Formula & Space group & System & Theory & Remark & Result \\
\hline
Ba1 F1 Na1 S1 & P4/nmm & uniaxial ε_[001] = +3.6%, ε⊥ = 0 & TM & - & calculated energy band gap 3.2 eV \\
Cr3Si-type Mo3Pt & - & - & DFT-PBEsol & - & formation energy per atom -0.1 eV atom⁻¹ \\
Ga1 V1 Zr1 & I4/mmm & - & hybrid DFT (HSE06) & - & frequency of the lowest Γ-point optical mode (negative values denote imaginary frequencies) 117.3 cm⁻¹ \\
Ga2 N1 P1 & P-4m2 & - & DFT (r2SCAN) & doubtful & mean electronic dielectric constant ε∞ 8.373; mean long-wavelength refractive index 2.894 \\